Computed values

Q: What does r²SCAN+rVV10 give for silver indium gallium sulfide (Ag2InGaS4) [#82]?
A: The ρ is 4.83 g cm⁻³, the decomposition energy (negative if stable) is 0 meV/atom and the cohesive energy Ec is 3.63 eV atom⁻¹.

Task: estimate the r²SCAN+rVV10 result for thallium lanthanum oxide (TlLaO2) [#164].
Answer: ρ 8.15 g cm⁻³, decomposition energy (negative if stable) 17 meV/atom and cohesive energy Ec 5.64 eV atom⁻¹

Task: estimate the PBE result for CsPb2I5 [I4/mcm].
Answer: E_form -0.87 eV atom⁻¹

Task: estimate the r²SCAN+U result for iron rhenium oxide (FeRe2O8) [#12].
Answer: cell volume per atom 16.4 Å^3/atom

Q: What does r2SCAN give for AgNiAsO4 [#148]?
A: The max. atomic moment is 1.65 Bohr magnetons, the magnetic polarization J is 0.00 T and the energetic preference for ferromagnetism over the lowest-lying alternative ordering is -6 meV per magnetic atom.

Q: What does r2SCAN give for indium zirconium fluoride (InZrF6) [#225]?
A: The net spin moment is 0.00 μB per atom.

Task: estimate the r²SCAN+U result for LiFeCrVO7 [#1].
Answer: ρ 3.56 g cm⁻³

Q: What does r²SCAN+rVV10 give for AlPuO2(OH)4·2H2O [#5]?
A: The cell volume per atom is 7.8 Å^3/atom.

Task: estimate the HSE06 result for Be2GaAsTe2 [#156].
Answer: calculated lowest direct bandgap 2.00 eV

Q: What does r²SCAN+rVV10 give for Gd4C2Cl5 [#71]?
A: The ρ is 5.85 g cm⁻³, the cohesive energy Ec is 5.48 eV atom⁻¹ and the D(EF) is 0.09 per eV per atom.

Q: What does HSE06 give for LuCuSe2 [P-421m]?
A: The calculated band gap Eg is 1.97 eV.

Task: estimate the r2SCAN result for SrReO2F2 [#7].
Answer: cell volume per atom 13.8 Å^3/atom